First-principles data

transition-state theory on rev-vdW-DF2//r²SCAN+rVV10 predicts that tetrakis(dimethylamido)hafnium adsorbed on a full inhibitor layer of (dimethylamino)dimethyl(3,3,3-trifluoropropyl)silane (bound by SiMe2(C2H4CF3)(NMe2) → SiC6H13NF3* + CH3*; 1.3 per nm²), less one molecule per cell, on bare (110) face of tungsten (1.48 nm² cell) (remark: not checked against measurements; with estimated vibrations) has an Arrhenius activation energy for molecular desorption (250 °C) of 2.50 eV, a log10 k_des (k_des in s⁻¹) for desorption of the intact molecule at 150 °C of -6.1, a log10 k_des (k_des in s⁻¹) for desorption of the intact molecule at 250 °C of -0.4 and a log10 k_des (k_des in s⁻¹) for desorption of the intact molecule at 350 °C of 3.5.
transition-state theory on r²SCAN+rVV10 gives bis(ethylcyclopentadienyl)ruthenium adsorbed on a full inhibitor layer of (dimethylamino)trimethylsilane (bound by SiMe3(NMe2) → SiC3H9* + C2H6N*; 1.1 per nm²), less one molecule per cell, on Ru(0001)-(2×2)-O (0.25 ML, hcp sites) (1.76 nm² cell) (remark: not checked against measurements; with estimated vibrations) an Arrhenius activation energy for molecular desorption (250 °C) of 1.55 eV, a log₁₀ of the Arrhenius prefactor for desorption of the intact molecule, in s⁻¹, at 250 °C of 17.3, a log10 k_des (k_des in s⁻¹) for desorption of the intact molecule at 150 °C of -1.2, a log10 k_des (k_des in s⁻¹) for desorption of the intact molecule at 250 °C of 2.3 and a log10 k_des (k_des in s⁻¹) for desorption of the intact molecule at 350 °C of 4.7.
transition-state theory on optB88-vdW//r²SCAN+rVV10 predicts that tetrakis(tert-butoxo)hafnium adsorbed on chlorinated monoclinic HfO2(-111), with 2.3 terminal Cl and 6.9 bridging Cl per nm² (1.31 nm² cell) (remark: not checked against measurements; includes the strain of a crowded layer) has an Arrhenius activation energy for molecular desorption (250 °C) of 1.19 eV, a log10 k_des (k_des in s⁻¹) for desorption of the intact molecule at 150 °C of 5.0, a log10 k_des (k_des in s⁻¹) for desorption of the intact molecule at 250 °C of 7.7, a log10 k_des (k_des in s⁻¹) for desorption of the intact molecule at 350 °C of 9.5 and a log10 k_des (k_des in s⁻¹) for desorption of the intact molecule at 450 °C of 10.8.
transition-state theory on optB88-vdW//r²SCAN+rVV10 gives Mo(CO)6 adsorbed on a full inhibitor layer of trimethoxy(propyl)silane (bound by Si(nPr)(OMe)3 → SiC5H13O2* + CH3O*; 1.7 per nm²) on clean TiN(100) (1.78 nm² cell) (remark: not checked against measurements; with estimated vibrations) an Arrhenius activation energy for molecular desorption (250 °C) of 0.71 eV, a log10 k_des (k_des in s⁻¹) for desorption of the intact molecule at 150 °C of 10.4 and a log10 k_des (k_des in s⁻¹) for desorption of the intact molecule at 250 °C of 12.1.
transition-state theory on ωB97M-V//r²SCAN+rVV10 gives Mo(CO)6 adsorbed on a full inhibitor layer of (dimethylamino)dimethyl(octyl)silane (bound by SiMe2(nOct)(NMe2) + H* → SiC10H23* + C2H7N; 2.8 per nm²) on a-SiO2 with an OH site density of 4.1 sites/nm² (1.45 nm² cell) (remark: not checked against measurements; one patch of a glass that a learned potential made; the slab has a lower form; with estimated vibrations) an Arrhenius activation energy for molecular desorption (250 °C) of 0.72 eV, a log10 k_des (k_des in s⁻¹) for desorption of the intact molecule at 150 °C of 7.8, a log10 k_des (k_des in s⁻¹) for desorption of the intact molecule at 250 °C of 9.5 and a log10 k_des (k_des in s⁻¹) for desorption of the intact molecule at 350 °C of 10.6.